Cs2RbTlCu4Ge4Se12 (space group P4cc), temperature: 300 by Boltzmann equation in r2SCAN -> average frequency-normalised phonon broadening at 300 K at the r2SCAN level 6.1 %, r2SCAN coherence fraction κ_C/(κ_P + κ_C) at 300 K 57 %
CaIn2SnN4 (space group I-42m) by DFT (r2SCAN) -> volume per atom 16.0 Å³/atom
CuZn2Au3Si2Te8 (space group P-4) by DFT (r2SCAN) -> density 6.76 g/cm3, E_hull (compound itself excluded from the hull) 62 meV/atom, E_coh 2.96 eV per atom
CaCu2SnGeTe4 (space group Cm) by r2SCAN+rVV10 -> min. optical phonon freq. -7 1/cm, highest Γ-point phonon frequency including LO–TO splitting 224 1/cm
LiCu2VS4 (space group P-42m), temperature: 300 by hybrid DFT (HSE06) -> HSE06 κ_ph(300 K) along the crystallographic c axis from the Peierls–Boltzmann equation 3.60 W/mK
LiHgTaS4 (space group I-4) by r2SCAN, static, by perturbation theory -> static SHG d_max (parallel polarizations) 48.86 pm/V, static Kurtz–Perry effective NLO coefficient d_KP 35.76 pm/V
CuAl4 (space group Cmmm) by DFT (r2SCAN) -> incompressibility 93 GPa
CrF2 (space group P4_2/mnm), temperature: 300 by Boltzmann equation in the hybrid HSE06 -> mean relative phonon linewidth at 300 K (BTE, HSE06) 2.76 %, ratio of coherences' conductivity κ_C to total lattice thermal conductivity at 300 K (Boltzmann equation, HSE06) 2.54 %
YScSe2 (space group R-3m) by DFT (PBEsol) -> E_hull (compound itself excluded from the hull) 29 meV/atom
Fe2Ga2As2O9 (space group Pbam) by r2SCAN+U -> maximum local magnetic moment 3.71 Bohr magnetons, magnetic polarization J 0.00 T, ferromagnetic stabilization energy relative to the lowest competing magnetic order -150 meV per magnetic atom
Rh3Ga3Ge4 (space group Im-3m) by DFT (r2SCAN) -> formation energy per atom -0.45 eV per atom
MoRe2B6 (space group R-3m) by DFT (r2SCAN) -> absorption length at 30.4 nm (TDDFT) 21.2 nm, absorption length at 58.4 nm (TDDFT) 5.6 nm, reflectivity at 30.4 nm (TDDFT) 0.83 %, reflectivity at 58.4 nm (TDDFT) 47.3 %
AgGaGe2P4 (space group I-4) by DFT (r2SCAN) -> volume per atom 20.6 Å³/atom
InAsS3 (space group Pnma) by r2SCAN+rVV10 -> density 4.12 g/cm3, E_hull (compound itself excluded from the hull) 42 meV/atom, E_coh 3.40 eV per atom
LuNb3O6 (space group P6_3/mcm) by r2SCANh -> volume per atom 12.4 Å³/atom
KBa3Hf2Nb2O12 (space group P-4m2) by r2SCAN+rVV10 -> density 7.12 g/cm3, E_hull (compound itself excluded from the hull) 19 meV/atom, E_coh 6.80 eV per atom, total density of states (TDOS) at E_F 0.20 per eV per atom